Calculated properties

Task: estimate the HSE06 + transition-state theory with r²SCAN prefactors result for interstitial H in a non-crystalline In-Ga-Zn mixed oxide (In:Ga:Zn = 2:3:1 by moles of metal) (sample #6, 174 atoms) (remark: a learned potential made the glass; the activation energy is too high, to judge by measurements).
Answer: diffusion activation energy of the defect (charge state +1, 100–400 °C) 1.31 eV and log10 of the pre-exponential factor of the diffusion coefficient in cm²/s, q = +1, from 100 to 400 °C -2.4

Task: estimate the r²SCAN+rVV10 result for the reaction In (adatom) + Sb (top layer) → In (top layer) + Sb (adatom) (incorporation of an adatom) on clean Si(001)-2×1, with its top layer of Sb (2.36 nm² cell) (remark: includes a rearrangement of the surface; its k-points omit Γ, so the gap may be too wide).
Answer: highest occupied level of the slab (with In as an adatom, relative to vacuum) -4.26 eV and lowest unoccupied level of the slab (with In as an adatom, relative to vacuum) -3.89 eV

Q: What does one-shot HSE06 on r²SCAN+rVV10 orbitals and geometries give for a freestanding (111)-oriented ZrO2 thin film 2 cation layers thick, cut from the ferroelectric orthorhombic Pca2_1 phase (polar axis along c, clean surfaces) (remark: not checked against measurements; the k-mesh can miss a band edge)?
A: The ionization energy (IE) of the surface toward which the polarization points is 7.66 eV, the IP (P⁻ surface) is 8.02 eV, the electron affinity of the positive polar surface is 2.30 eV, the Eea (negatively polarised face) is 2.66 eV and the calculated E_gap (counting any surface states) is 5.36 eV.

Q: What does HSE06 on r²SCAN geometries give for an O atom (bonded to 4 In; 3.79 Å from the defect) at an O vacancy holding two H (charge 0; as two H on metals; the missing O was bonded to 3 In; nearest metals In at 1.7 Å, In at 2.3 Å, In at 2.3 Å, In at 3.1 Å and In at 3.6 Å) in amorphous mixed oxide of indium, gallium and zinc in the atomic proportions 10:1:1 (remark: such values missed their lab check; a learned potential made the glass)?
A: The ¹⁷O quadrupole coupling C_Q (eQV_zz/h) is 2.08 MHz.

Q: What does r²SCAN give for interstitial F at the metastable form of the coincidence interface of RuAl(110) with O-terminated α-quartz SiO2(0001) (A = 1.26 nm² per solute, coincidence lattice of 10:6 surface meshes, azimuthal rotation 0°, SiO2 strained by 1.1% and -1%) (remark: not checked against measurements; an idealized interface, with no sites tried inside the SiO2; the partner has distorted; the clean interface may be only metastable; may not be fully relaxed; the host has moments that may be an artifact; the interface was relaxed in a higher electronic state; the conductor would break within itself first; the fracture surfaces are metastable; the bare oxygen-rich face may have a lower form)?
A: The surface segregation energy of an interstitial solute from bulk RuAl onto the RuAl fracture surface (< 0 when bound) is -5.95 eV.

Q: What does HSE06 on r²SCAN geometries give for an O atom (bonded to 3 In; 3.35 Å from the defect) at an O vacancy (charge +2; the missing O was bonded to 3 In; nearest metals In at 2.2 Å, In at 2.3 Å, In at 2.6 Å, Ga at 3.3 Å and Zn at 3.7 Å) in low-density non-crystalline InGaZnO4 (mass density 4.75 g/cm³) (remark: such values missed their lab check; a learned potential made the glass; includes a lasting rearrangement of the glass)?
A: The ¹⁷O quadrupole coupling C_Q (eQV_zz/h) is 6.20 MHz.

Task: estimate the r²SCAN + Boltzmann transport with a constant mean free path result for monoclinic Ni2YB2 in C2/c, No. 15 (r2SCAN-relaxed structure, b < c < a) (remark: this method missed its lab check; the bands' parts of the mean Hall coefficient nearly cancel, so unequal scattering could change even its sign; so anisotropic that a polycrystal's value can lie far from the mean).
Answer: direction-averaged ordinary low-field Hall coefficient RH at 295 K (negative for electrons) 0.532 ×10⁻¹⁰ m³/C

Q: What does r²SCAN+rVV10 give for the band of the Si-N stretch of NH2 bonded to Si (mixed with the motion of the slab's own bonds; one mode per cell) at the reacting site after the step N-H* + MoO2Cl2 → N-MoO2Cl* + HCl on fully passivated Si(100)-2×1 with one NH2 on each dimer atom along one side of the row and one H on each along the other (supercell cross-section 1.2 nm²) (remark: the product may have lower forms)?
A: The harmonic frequency is 783 cm-1 and the harmonic freq. (deuterated, H → D) is 738 cm-1.

Q: What does rev-vdW-DF2 give for the reaction CH3CH2CH2CH2* → CH3CH2CH2CH* + H* on Si-terminated C49-TiSi2(021) (axes a < c < b) (remark: this method missed its lab check)?
A: The forward activation barrier from the adsorbed reactant is 0.94 eV.

Task: estimate the vdW-DF2 result for AsH3 adsorbed on bare Ru(0001) (coverage 0.99 per nm², intact) (remark: at best metastable, as a reacted form is lower in r2SCAN+rVV10).
Answer: shortest adsorbate–surface As–Ru distance 2.55 Å

Task: estimate the r²SCAN result for an O atom (bonded to 1 Ga and 2 Zn; 3.84 Å from the defect) at an O vacancy (charge 0; the missing O was bonded to 2 In and 2 Zn; nearest metals Zn at 1.7 Å, In at 1.7 Å, In at 2.3 Å, Zn at 3.0 Å and Ga at 3.5 Å) in amorphous In-Ga-Zn oxide (In:Ga:Zn = 1:1:2) (remark: not checked against measurements; a learned potential made the glass; the structure isn't a minimum in HSE06; with the core hole its sign may differ).
Answer: O 1s binding energy shift in the initial-state approximation, relative to the O mean in the pristine film -0.32 eV and defect-induced initial-state shift in the O 1s binding energy of the same atom 0.09 eV

Q: What does HISS give for oxygen vacancy (V_O) close to the interface between amorphous Al2O3 and amorphous InGa3Zn2O8 (1.2 Å deep in a-Al2O3, measured from interface 1) (remark: one site in one model; a metastable level in HSE06; includes a wider rearrangement of the stack; the same calculation in HSE06 missed its lab check)?
A: The +1/0 trap level above the valence band edge of amorphous InGa3Zn2O8 is 3.27 eV.